At the r2SCAN+rVV10 level, the point defect Se_O (site 3 of 3) in monoclinic ZrMo2O8 [C2/m, no. 12] (substituted fraction x = 1/48) shows an average distance from the dopant site to its nearest neighbor of 2.316 Å. At the HSE06 level, the point defect S_F in rhombohedral K2TlGaF6 [R-3, no. 148] (substituted fraction x = 1/18) shows an average distance from the dopant site to its nearest neighbor of 2.471 Å and a per-atom volume change ΔV/V0 of 2.234 %. At the HSE06 level, the point defect Se_Br (site 2 of 2) in rhombohedral ScTl2InBr6 [R3, no. 146] (substituted fraction x = 1/18) (remark: doubtful: a label or description may not fit the structure that was computed) shows an average distance from the dopant site to its nearest neighbor of 2.604 Å. According to r2SCAN, the point defect S_N (next to 1 B) in trigonal GaB3N3P [P3m1, no. 156] (with 16.7% sulfur) has an average distance from the dopant site to its nearest neighbor of 1.808 Å and a per-atom volume change ΔV/V0 of 11.15 %. According to r2SCAN, the point defect Br_O (3-fold site) in orthorhombic SnSiO4 [Cmmm, no. 65] (substituted fraction x = 1/16) has an average distance from the dopant site to its nearest neighbor of 2.286 Å and a per-atom volume change ΔV/V0 of 12.50 %. At the r2SCAN level, the point defect S_Br (5-fold site) in tetragonal K2NiBr5 [P4/mmm, no. 123] (substituted fraction x = 1/20) (remark: doubtful: the cells may differ in a second way, such as a distortion that only some of them made, so their differences needn't come from the stated change) shows an average distance from the dopant site to its nearest neighbor of 2.125 Å and a per-atom volume change ΔV/V0 of 0.397 %. According to r2SCAN+D3(BJ), the point defect Sn_N in monoclinic AgNCO [P21/m, no. 11] (substituted fraction x = 1/8) has an average distance from the dopant site to its nearest neighbor of 2.211 Å and a per-atom volume change ΔV/V0 of 10.61 %. At the PBEsol level, the point defect S_Br in cubic Cs2NpBr6 [Fm-3m, no. 225] (substituted fraction x = 1/24) (remark: not the ground state) shows an average distance from the dopant site to its nearest neighbor of 2.370 Å.